DFT results

Sr2Pt4In3Ga (space group P-4m2) / r2SCAN / unscreened plasma energy of free electrons 4.54 eV / least unscreened plasma energy over polarisations 3.05 eV / lowest plasmon 10.92 eV / plasmonic quality −ε1/ε2 at 633 nm 0.71 / sunlight absorbed by an opaque piece 33 % / daylight through a 10 nm film 35 %
SrYB2O6 (space group No. 148) / r2SCAN / electrons per atom (filled shells, Y 4d) 1.1 / band centre from the Fermi level (filled shells, Y 4d) -3.12 eV / electrons per atom (filled shells, B 2p) 1.0 / band centre from the Fermi level (filled shells, B 2p) -4.11 eV / electrons per atom (filled shells, O 2p) 4.9 / band centre from the Fermi level (filled shells, O 2p) -2.54 eV
Ca8AsP3Br4 (space group No. 166) / r2SCAN+rVV10 shifted to the HSE06 gap / refractive index at long wavelengths 2.31 / electronic permittivity 5.34 / refractive index at 589 nm 2.54 / birefringence at long wavelengths 0.041 / birefringence at 589 nm 0.116 / onset of direct absorption at 1 per μm 2.56 eV
Mn2CuO5 (space group No. 9) / r2SCAN+U / elastic constant (C44) 96.1 GPa / elastic constant (C55) 89.6 GPa / elastic constant (C66) 95.5 GPa / elastic constant (C15) 25.9 GPa / elastic constant (C25) 12.9 GPa / elastic constant (C35) -5.9 GPa
SbTeSe (space group No. 12) / r2SCAN+rVV10 / interband ε2 (0.5 eV) 6.0 / interband ε2 (0.75 eV) 12 / interband ε2 (1 eV) 10 / interband ε2 (1.25 eV) 13 / interband ε2 (1.5 eV) 15 / interband ε2 (2 eV) 14
Rh7ScCa2As3 (space group No. 119) / r2SCAN / states at the Fermi level per eV per atom of its element (Ca 3d) 0.24 / states at the Fermi level per eV per atom of its element (Sc 3d) 0.70 / states at the Fermi level per eV per atom of its element (Rh 4d) 0.77 / states at the Fermi level per eV per atom of its element (As 4s) 0.047 / states at the Fermi level per eV per atom of its element (As 4p) 0.46
Pd4YGe2 (space group No. 136) / r2SCAN / computed band gap 0.00 eV
CuSc2NpO8 (space group C2/m) / r2SCAN (remark: Its Cu is formally divalent, but has no moment here. Opposed spins weren't tried, and may lie lower and have a far wider gap, so this state and its values may be false) / mean electron mass 1.00 electron masses
CsTlRhF6 (space group P312) / r2SCAN shifted to the HSE06 gap / refractive index at long wavelengths 2.86 / electronic permittivity 8.17 / birefringence at long wavelengths 1.657 / birefringence at 589 nm 1.171 / onset of direct absorption at 1 per μm 0.97 eV / computed onset above band gap 0.00 eV
KYb(C2O4)2·4H2O (space group No. 15) / r2SCAN+rVV10 / nearest neighbours (H–O) 0.97 Å / nearest neighbours (C–O) 1.25 Å / nearest neighbours (Yb–O) 2.30 Å / nearest neighbours (K–O) 2.75 Å
Pb2Cs3I7 (space group No. 139) / r2SCAN+rVV10 / volume 50.9 Å³ per atom
YRhIrGa2 (space group I-4m2) / r2SCAN / electrons per atom (filled shells, Ga 4s) 1.1 / band centre from the Fermi level (filled shells, Ga 4s) -7.24 eV / electrons per atom (filled shells, Ga 4p) 2.3 / band centre from the Fermi level (filled shells, Ga 4p) -3.18 eV
Ir12FeCr3 (space group No. 123) / r2SCAN / states at the Fermi level per eV per atom of its element (Cr 3d) 0.81 / states at the Fermi level per eV per atom of its element (Fe 3d) 0.62 / states at the Fermi level per eV per atom of its element (Ir 5d) 0.72
MoCu2O4 (space group No. 70) / r2SCAN / distance to the next valence band 0.00 eV
ZnNiCoGe (space group No. 216) / r2SCAN / wavelength (dip in reflectance) 720 nm / reflectance (dip in reflectance) 44 %
Zn2SrK2H8 (space group No. 166) / r2SCAN shifted to the HSE06 gap / refractive index at 589 nm (across c) 1.90 / refractive index at 589 nm (along c) 1.85
SrSeO4 (space group I41/a) / r2SCAN / electron mass (in the ab plane) 0.54 m_e / electron mass (along c) 0.55 m_e
Ni6Fe3Cr (space group No. 11) / r2SCAN / volume 11.2 Å³ per atom
Al5Ga2Sc4 (space group No. 10) / r2SCAN / mean Bader basin volume (Sc) 12.2 Å³ / mean Bader basin volume (Ga) 23.2 Å³ / mean Bader basin volume (Al) 21.8 Å³
Pt(NH3)2Cl2 (space group P-1) / r2SCAN+rVV10 / nearest neighbours (N–H) 1.02 Å / nearest neighbours (Pt–N) 2.04 Å / nearest neighbours (Pt–Cl) 2.32 Å
ZrHfS (space group No. 12) / r2SCAN / permittivity at 633 nm (ε1) 4.4 / permittivity at 633 nm (ε2) 17
CuCs2F4 (space group No. 64) / r2SCAN shifted to the HSE06 gap / refractive index at 589 nm (along a) 1.52 / refractive index at 589 nm (along b) 1.54 / refractive index at 589 nm (along c) 1.54
C8H4Br2O2 (space group C2/c) / r2SCAN+rVV10 / mean Bader basin volume (C) 10.2 Å³ / mean Bader basin volume (H) 5.9 Å³ / mean Bader basin volume (O) 14.9 Å³ / mean Bader basin volume (Br) 33.6 Å³
Zn3IrLa (space group No. 63) / r2SCAN / absorption of a small sphere in water (400 to 700 nm) 18 μm²/μm³ / absorption of a small sphere in water (700 to 1350 nm) 4.6 μm²/μm³